Simulation summary

Compound  Symmetry  Case  Theory  Remark  Result
the gas-phase reaction Si(CH3)3(NHSi(CH3)3) + Si(OH)(NH2)3 → Si(CH3)3(OSi(NH2)3) + Si(CH3)3(NH2)  -  second reactant: a molecular model of a silanol on nitride; surface modeled: silicon nitride  transition-state theory with Eckart tunneling on PBE0-D3(BJ)//ωB97X-D3(BJ)  not checked against measurements  log10 of the bimolecular rate constant in cm³/(molecule·s) at 100 °C (high-pressure limit) -29.1; log10 of the bimolecular rate constant in cm³/(molecule·s) at 200 °C (high-pressure limit) -26.6; log10 of the bimolecular rate constant in cm³/(molecule·s) at 300 °C (high-pressure limit) -25.0; log10 of the bimolecular rate constant in cm³/(molecule·s) at 400 °C (high-pressure limit) -23.9
HCl adsorbed on amorphous Si3N4 with 4.3 NH2 and 4.3 NH per nm²  -  coverage 0.86 per nm², intact  r2SCAN+rVV10  one small patch, and a learned potential made the glass; the surface is metastable, as it has a lower form; at best metastable, as a reacted form is lower in r2SCAN+rVV10  shortest non-bonded adsorbate Cl to surface H distance 2.73 Å; largest change in d(Cl–H) from the free to the adsorbed molecule 0.006 Å
polar orthorhombic (Pca21) ZrO2 with Be on 3.12% of the cation sites and compensating vacancies on 1.56% of the O sites  -  (111) film at +2% biaxial strain, one quasi-random Zr31BeO63 cell, single domain, axis 1 the long one and 3 along the polarization as counted from fluorite  DFT-r2SCAN  not checked against measurements; the polar phase is strongly distorted  33 component of the piezoelectric stress tensor e -1.89 C/m2; 31 component of the piezoelectric stress tensor e -2.70 C/m2; 32 component of the piezoelectric stress tensor e -2.22 C/m2; 15 component of the piezoelectric stress tensor e -0.17 C/m2; 24 component of the piezoelectric stress tensor e 0.80 C/m2
Ca-substituted wurtzite ZnO (8.33% cation-site substitution)  -  (0001)-oriented film at -2% biaxial strain, single Zn<sub>44</sub>Ca<sub>4</sub>O<sub>48</sub> special quasirandom structure, monodomain  r2SCAN+rVV10  -  electronic (clamped-ion) part of the piezoelectric coefficient e33 -0.69 C/m2; internal-strain term of e33 1.86 C/m2; frozen-ion elastic constant C33 321 GPa
third transition state in the aqueous cleavage of the Si-O bond of Si(OH)-O at a corner of the prism Si6O9, on the edge between its two triangles, whose other corners bear H (a cluster model of SiO2) by water (helped by H3PO4)  -  3 further explicit waters, etchant at 1 mol/L, associative path; at this point: Si-O breaks and 3 H transfers  B3LYP-D4/C-PCM  -  distance between the central Si and the leaving O 2.064 Å; magnitude of the imaginary vibrational frequency 666 1/cm
aqueous Si–Ge hydrolysis (cluster: SiH<sub>2</sub>(GeH<sub>3</sub>)-GeH<sub>3</sub>, model for: SiGe, reagent: H2O, assisting species: NH<sub>3</sub>)  -  reactants plus 3 explicit H2O, etchant conc. 1 M, direct non-adduct route  r2SCAN-D4/SMD//B3LYP-D4  this method missed its lab check; the change with temperature is unreliable; ωB97M-V's barriers for Ge and SiGe are far above those from measured etch rates  log10(k<sub>Eyring</sub>/s⁻¹) per bond at 80 °C with 1 mol/L etchant 1.0
gas-phase ion-pair formation e⁻ + Al(CH2tBu)Cl2 → Al(CH2tBu)Cl⁺ + Cl⁻ + e⁻  -  -  r2SCAN-D4//ωB97X-D3(BJ)  not checked against measurements  thermodynamic energy threshold E<sub>thr</sub> at 0 K 7.87 eV
free pair of neutral magnesium and lutetium atoms  -  state: lowest found, energy reference: free atoms  scalar-relativistic MP2  not checked against measurements  pair potential V(r) at r = 0.6 Å 668.5 eV; pair potential V(r) at r = 0.7 Å 385.5 eV; pair potential V(r) at r = 0.8 Å 237.8 eV; pair potential V(r) at r = 0.9 Å 155.3 eV; pair potential V(r) at r = 1 Å 104.6 eV; pair potential V(r) at r = 1.1 Å 71.26 eV
borosilicate glass with four B to 15 Si (modelled as Si30B8O72)  -  reaction B-O + HF → B-F + H-O of one molecule with one B-O bond, at one 1.37 Å bond picked for a low transition state, with the attacked B bonded to 3 O, and the leaving O to 1 B and 1 Si at an angle of 124° to the bond  r2SCAN+rVV10  barely checked against measurements; the glass is a bond-switching model; probably about 0.2 eV too low, to judge by coupled cluster on molecules  E<sub>TS</sub> (vs. free gas + empty glass) 0.29 eV; reaction barrier measured from the molecule's most stable state beside the bond 0.88 eV
methyl-terminated OSG (SiCOH) with Me/Si = 1.0 (Si<sub>22</sub>C<sub>22</sub>O<sub>33</sub>H<sub>66</sub> cell)  -  one CH4 molecule, at the bottleneck in one periodic cell, closest contact 2.10 Å between H of the gas and H of the glass, opening centred 1.67 Å from the nearest atom of the undisturbed structure  rev-vdW-DF2 on r2SCAN+rVV10 geometries  not checked against measurements; the glass is a bond-switching model  permeation energy barrier ΔE<sub>perm</sub> (top of the easiest pathway through the glass, with the free gas as zero) 0.32 eV; diffusion barrier (highest point on the lowest-barrier path through the glass, relative to the lowest-energy site) 0.50 eV
Nb2CP  P63/mmc  r2SCAN structure  LAK + Boltzmann transport with a constant mean free path  the same calculation in r2SCAN missed its lab check  apparent carrier density 1/(e·abs(⟨R<sub>H</sub>⟩)) at 295 K 5.01 ×10²² cm⁻³; ratio of Hall mobility to mean free path (in nm) at 295 K 1.00 cm² V⁻¹ s⁻¹
amorphous In-Ga oxide (In:Ga = 3:1)  -  O atom (bonded to 4 In; to 3 In without the defect; 2.58 Å from the defect) at interstitial H (charge -1; as a hydroxyl; nearest metals In at 2.5 Å, In at 2.5 Å, In at 2.8 Å, In at 3.0 Å and In at 3.1 Å)  DFT-r2SCAN  such values missed their lab check; a learned potential made the glass; it may ionize in a larger cell; metals trap two of the electrons, and in HSE06 such forms are almost never as stable as charge +1; includes a lasting rearrangement of the glass  C_Q(¹⁷O) -2.53 MHz; quadrupole asymmetry parameter η 0.41
electron attachment to an isolated C<sub>2</sub>F<sub>5</sub>CH<sub>2</sub>OH molecule with dissociation into neutral CF<sub>3</sub>CF<sub>2</sub>CH<sub>2</sub> and the OH⁻ anion  -  parent molecule: 2,2,3,3,3-pentafluoro-1-propanol  r2SCAN-D4//ωB97X-D3(BJ)  not checked against measurements  thermodynamic energy threshold E<sub>thr</sub> at 0 K 2.09 eV
4H-silicon carbide  -  native C interstitial, 4H polytype, -2 charge state, C site with 4 Si neighbors at 1.89 Å  DFT-r2SCAN  such values missed their lab check  C 1s binding energy shift relative to defect-free bulk in the initial-state approximation (single atom 0.0 Å from the defect centre) -2.31 eV; C 1s binding energy shift relative to defect-free bulk in the initial-state approximation (single atom 1.5 Å from the defect centre) -1.73 eV; C 1s binding energy shift relative to defect-free bulk in the initial-state approximation (single atom 2.4 Å from the defect centre) -1.44 eV; C 1s binding energy shift relative to defect-free bulk in the initial-state approximation (single atom 2.6 Å from the defect centre) -1.30 eV; C 1s binding energy shift relative to defect-free bulk in the initial-state approximation (single atom 2.7 Å from the defect centre) -1.08 eV; C 1s binding energy shift relative to defect-free bulk in the initial-state approximation (single atom 2.9 Å from the defect centre) -0.87 eV
OH-terminated amorphous SiO<sub>2</sub> (4.1 OH nm⁻²)  -  C atom (in C7H20NSi, which has no bond to the surface; bonded to 3 H and C; one of 2 alike) of reacted SiMe3(NEt2) (turned into C7H20NSi (with H from the slab, with no bond to the surface)), adsorbed at a surface density of 0.69 × 10¹⁴ per cm²  r2SCAN ΔSCF on r2SCAN+rVV10 geometries  its lab check passed, but had no case like this; one small patch, and a learned potential made the glass; the surface is metastable, as it has a lower form; other products may be lower  C 1s BE (vs. E<sub>vac</sub> of the adsorbate-free surface, one-point calibration to experiment) 291.05 eV
reaction Si3H8* → SiH3SiH2* + SiH3* on Si-terminated tetragonal MoSi2(112) precovered with 16.9 Si per nm²  -  slab cell with a surface area of 1.24 nm²  harmonic transition-state theory on RPBE//rev-vdW-DF2  the surface itself rearranges; the layer rearranges into a lower form than its reference; the layer has a lower arrangement that the search missed; counts from the reactant's rearranged layer; the reactant is unbound in this method, so this means little  log10 k<sub>fwd</sub> (s⁻¹) at 200 °C 3.5; log10 k<sub>fwd</sub> (s⁻¹) at 300 °C 5.1; log10 k<sub>fwd</sub> (s⁻¹) at 400 °C 6.2
InGaZnO<sub>4</sub> in the amorphous state  -  O atom (bonded to 2 Ga and 1 Zn; 3.93 Å from the defect) at an O vacancy holding one H (charge +1; as H on metal; the missing O was bonded to 1 Ga and 3 Zn; nearest metals Zn at 1.8 Å, Zn at 1.9 Å, Zn at 2.6 Å, Ga at 3.0 Å and In at 3.4 Å)  LAK on r2SCAN geometries  such values missed their lab check; a learned potential made the glass  C_Q(¹⁷O) 3.27 MHz
an O vacancy holding one H in amorphous In-Ga-Zn oxide (In:Ga:Zn = 4:2:3)  -  charge 0, with H bonded to In at 2.08 Å, In at 2.13 Å, In at 2.15 Å, and 2.58 Å from the nearest O  DFT-r2SCAN  a learned potential made the glass  net Bader charge of H -0.51 e
α-alumina  -  Zr on the Al site, charge -1, spin 1, about C3 symmetry, nucleus: O with 3 Al at 1.78 to 1.91 Å and 1 Zr at 2.12 Å, 2.12 Å from the atom with the most spin, mean of 3 alike  DD-PBE0 on HSE06 geometries  -  ¹⁷O isotropic hyperfine coupling constant 1.29 MHz; b(¹⁷O) in A∥ = a + 2b 2.07 MHz; ¹⁷O quadrupole coupling constant 2.48 MHz; integrated spin magnetization in the atom's Voronoi volume 0.101 electrons
Hf<sub>5</sub>Si<sub>3</sub>  No. 193  r2SCAN-relaxed structure  r2SCAN + Boltzmann transport with a constant relaxation time  this method missed its lab check on Hall coefficients for a constant mean free path; the mean Hall coefficient's sign depends on the scattering that is assumed  295 K ordinary Hall coeff. (low field, B along a, − for electrons, + for holes) -0.819 ×10⁻¹⁰ m³/C; low-field ordinary Hall coefficient R<sub>H</sub> at 295 K for B ∥ c 6.42 ×10⁻¹⁰ m³/C; ordinary ⟨R<sub>H</sub>⟩ (295 K, B → 0, orientation average) 1.59 ×10⁻¹⁰ m³/C
MgO (magnesium oxide)  No. 225  Re on the Mg site  r2SCAN with HSE06 band edges  -  zero-phonon line (ZPL) for hole capture at q = +1 3.61 eV; lattice relaxation energy for hole capture by the +1 charge state 1.21 eV; average phonon energy ⟨ħω⟩ for hole trapping at a defect of charge +1 78 meV; Huang–Rhys factor S (lower bound, hole capture, q = +1) 15.4; classical barrier ΔE<sub>b</sub> for non-radiative hole capture in the +1 charge state 1.19 eV; emission linewidth at 300 K for hole capture by the +1 charge state 0.76 eV
NbH⁺ + O + 2e⁻ channel in electron ionization of gaseous Nb(O)H  -  -  ωB97M-V//ωB97X-D3(BJ)  not checked against measurements; unsure, as CCSD(T) disagrees  thermodynamic energy threshold E<sub>thr</sub> at 0 K 14.41 eV
amorphous In-Ga-Zn oxide (In:Ga:Zn = 2:1:1)  -  metal with a share of the trapped electrons at an O vacancy (charge 0)  LAK ΔSCF on r2SCAN geometries  not checked against measurements; a learned potential made the glass; some sites may ionize in a larger cell; some sites include a lasting rearrangement of the glass  site-averaged In 3d CLS in 5-fold oxygen coordination (8 sites, site BE minus mean In BE in the defect-free film) -0.43 eV
decomposition of adsorbed Rh(acac)(CO) to adsorbed Rh(CO) and adsorbed acetylacetonate on the (111) surface of rhodium  -  acac: acetylacetonate  RPBE//rev-vdW-DF2  this method puts whole depositions too far uphill  surface reaction energy ΔE, each adsorbate in its own cell 0.58 eV
wz-AlN with Y on 8.33% of all cation sites, ordered into alternate cation layers along c  -  relaxed lattice, Al<sub>44</sub>Y<sub>4</sub>N<sub>48</sub> simulation cell  DFT (LDA)  not checked against measurements  lattice parameter a 3.147 Å; c-axis length 4.992 Å
Ru(0001), with a quarter layer of O in hcp hollows (2×2)  -  Al atom (in CH3Al; bonded to C, and to O and 2 Ru of the surface) of reacted AlHMe2 (split into CH4Al (on O and Ru) and CH3 (on Ru)), coverage 0.99 per nm²  PBEsol ΔSCF on r2SCAN+rVV10 geometries  not checked against measurements; other products may be lower  core-level Al 2p3/2 binding-energy shift (relative to Al bonded to H and 2 C in gaseous AlHMe2, after adding the adsorbate-free surface's work function) -1.43 eV
bare TiN(100)  -  reaction MoCl5 → MoCl4* + Cl* at a full inhibitor layer of butylphosphonic acid (bound by BuPO3H2 → PC4H10O3* + ½ H2; 5.6 per nm²), less one molecule per cell,, 1.78 nm² cell, gas at 10 Pa  transition-state theory on r2SCAN+rVV10  not checked against measurements; an unconfirmed saddle; each molecule is taken to wait as the bound ion; the adsorbed precursor is ionized, so this holds only at about one per cell; with estimated vibrations  Arrhenius activation energy referenced to the adsorbed state at 400 °C 0.73 eV; log10 of the pre-exponential factor for the reaction from the adsorbed state in s⁻¹ at 400 °C 10.8; decadic logarithm of the rate coefficient in s⁻¹ for reaction out of the adsorbed state at 400 °C 5.3; log10(r<sub>fwd</sub> / s⁻¹) per site at 400 °C, reverse reaction neglected 3.9
CH<sub>2</sub>CH(a) → CH<sub>2</sub>C(a) + H(a) step on the C49-TiSi<sub>2</sub>(021) slab terminated by Si (bulk cell with a < c < b)  -  -  rev-vdW-DF2  not checked against measurements  surface reaction energy ΔE, each adsorbate in its own cell 0.24 eV
the reaction Mo(CH2CHCH2)* + O* → Mo(CH2CCH2)* + OH* on Mo(321)  -  -  optB88-vdW//rev-vdW-DF2  the same calculation in rev-vdW-DF2 missed its lab check  reaction barrier referenced to the separately adsorbed reactants 1.59 eV
the gas-phase insertion TiBr4 + SiCl2 → Ti(SiBrCl2)Br3  -  -  ωB97X-D3(BJ)  -  length of the reacting Ti–Br bond in the first reactant 2.30 Å; Ti–Br Mayer bond order in the first reactant (reacting bond) 1.24; Hirshfeld charge of Ti in the first reactant 0.30 e
Pt2B  P63/mmc  r2SCAN structure  r2SCAN + Boltzmann transport with a constant mean free path  this method missed its lab check; the lattice has imaginary phonons at 295 K in one or more functionals  apparent carrier density 1/(e·abs(⟨R<sub>H</sub>⟩)) at 295 K 5.47 ×10²² cm⁻³; ratio of Hall mobility to mean free path (in nm) at 295 K 1.31 cm² V⁻¹ s⁻¹
dissociative electron capture by gaseous WF<sub>2</sub>(OH) to give WF(OH)⁻ and atomic fluorine  -  -  r2SCAN-D4//ωB97X-D3(BJ)  not checked against measurements; a ground state's spin is unsure  thermodynamic energy threshold E<sub>thr</sub> at 0 K 4.97 eV